Simulation summary

We ran HISS on interstitial O near the interface of amorphous Al2O3 on amorphous InGaZn4O7 (1.4 Å into the amorphous Al2O3 from interface 2, bonded to 2 Al + 1 In at charge +1, bonded to 2 Al + 1 In at charge -2) (remark: one site in one model; shallow levels aren't counted; the defect moves or rebonds away from this site; its depth differs with its charge) and found that its equilibrium charge state for E_F = E_VBM of a-InGaZn4O7 is 1 e and its thermodynamically stable charge state for E_F at the a-InGaZn4O7 CBM is -2 e. When interstitial O near the interface of amorphous HfO2 on amorphous InGaZn4O7 (1.9 Å into the amorphous HfO2 from interface 1, bonded to 2 Hf + 1 O at charge +2, bonded to 4 Hf at charge -2) is calculated with r2SCAN (remark: one site in one model; shallow levels aren't counted), the equilibrium charge state for E_F = E_VBM of a-InGaZn4O7 is 1 e and the thermodynamically stable charge state for E_F at the a-InGaZn4O7 CBM is -2 e.